DFT results

alpha-AlF3 (space group R-3c), substitutional Sb on the Al site (SbAl) | DD-RSH-CAM | distance from the Sb atom to its nearest neighbour, F (charge +2): 1.83 Å | displacement of the Sb atom from the lattice site (charge +2): 0.01 Å | distance from the Sb atom to its nearest neighbour, F (charge 0): 2.06 Å | displacement of the Sb atom from the lattice site (charge 0): 0.11 Å | distance from the Sb atom to its nearest neighbour, F (charge -2): 1.99 Å | displacement of the Sb atom from the lattice site (charge -2): 0.97 Å